Compound & Symmetry & Functional & Result \\
\hline
CsRb2CdF5 & Immm, no. 71 & r²SCAN & mh* (∥ a) 0.68 m_0 \\
Mn2SnV3(PO4)6 & P1 & r²SCAN+U & magnetization M 0.00 μ_B/atom \\
K3PaCl7 & Cm, no. 8 & r²SCAN+rVV10 & cell volume per atom 30.8 Å³/atom \\
ScMg2ZrCu2Au2 & P-4m2, no. 115 & r²SCAN & principal EFG component Vzz at the Sc site 0.23 ×10²¹ V/m²; Sc-site field-gradient asymmetry parameter 0.00; magnitude of e²qQ/h at the Sc site 1.21 MHz; highest Sc NQR frequency 0.259 MHz; principal EFG component Vzz at the Zr site -0.90 ×10²¹ V/m²; Zr-site field-gradient asymmetry parameter 0.00 \\
La6Ge2C & P21/c & r²SCAN & dNN(La–C) 2.60 Å; dNN(La–Ge) 3.10 Å \\
HoTi2Ga4 & I4/mmm & r²SCAN & E_f -0.61 eV/atom \\
parageorgbokiite (Cu5O2(SeO3)2Cl2) & - & r²SCAN+U & Néel point 42 K; molecular-field ordering temperature 124 K; TCW -41 K; magnon band width 80 meV; maximum spin wave speed c_max 9.4 km/s; lowest magnon velocity 0.43 km/s \\
MgInTiCl6 & Cc, no. 9 & r²SCAN+U+rVV10 & cell volume per atom 27.0 Å³/atom \\